compound & symmetry & system & functional & remark & result \\
\hline
shorted thin-film capacitor of wurtzite-structured Al₀.₆₇Sc₀.₃₃N(0001) with Ru-terminated RuAl(001) as top and bottom electrodes & - & 8 cation planes thick, ordered alloy with zigzag chains of the rarer cation, CsCl-type RuAl strained to fit the film, abrupt single-domain model, polarized from bottom to top, with one N moved from the film's outermost layer into the electrode at the top interface, one per 83 Å², neutral cell & PBEsol with a finer k-mesh on r2SCAN+rVV10 geometries & not checked against measurements; the electrode is strained by up to 5.5% & energy change on moving that nitrogen atom into the electrode 2.74 eV \\
the aqueous cleavage of the Si-N bond of SiF3-NHSiH3 (a cluster model of silicon nitride) by F⁻ & - & 6 further explicit waters, etchant at 1 mol/L, associative path & r2SCAN-D4/SMD//B3LYP-D4 & this method missed its lab check; the change with temperature is unreliable; another path, with a much lower barrier, may be taken instead; ωB97M-V's Si-N barriers are far below those from measured etch rates & per-bond log10 TST rate (rate in s⁻¹) for 1 M etchant at T = 80 °C 8.5 \\
HfZrO4 & Pc & Si on Hf's site, net spin 1 μB at charge -1 and 0 μB at charge -2 & HISS & the host also self-traps holes; such values missed their lab check & vertical luminescence energy for valence-band hole capture, initial defect charge -2 4.30 eV \\
Ge(100)-(2×1) with coadsorbed SH and H (one pair per dimer, all SH along one edge of the dimer row) & - & band of the antisymmetric N-C stretch of CH3 bonded to N (3 modes per cell) at the reacting site after the step S-H* + Hf(NMe2)4 → S-Hf(NMe2)3* + HNMe2, 1.3 nm² cell & DFT (PBEsol) & not checked against measurements; the product may have lower forms & IR intensity per cell with the field normal to the surface 15 km/mol \\